Within rev-vdW-DF2, Zr2TaSe4STe [No. 8] (remark: doubtful: it includes the strain energy of another functional's geometry) is found to have an enthalpy of mixing ΔH_mix from the Cm end members Zr2TaSe5Te and Zr2TaS5Te of 1.532 meV/atom.